DFT results

Compound, Symmetry, System, Method, Δz above the unrelaxed step-edge atoms [angstrom], Lateral distance from the unrelaxed step edge (positive towards the lower terrace) [angstrom], Minimum N-Rh distance [angstrom]
metallic rhodium, #225, "atomic nitrogen adsorbed on the (111) surface, unreconstructed vicinal (332), close-packed B-type steps (triangular microfacet), terrace width 12.3 Å, one N per 8.0 Å of step length, N at a step site bound to 1 step-edge Rh", GGA-PBEsol, 1.45, 0.87, 1.64